First-principles data

Formula	Symmetry	Method	Calculated band gap Eg [eV]
MgCu2SiSe2S2	#31	DD-r²SCANH with spin-orbit coupling	2.73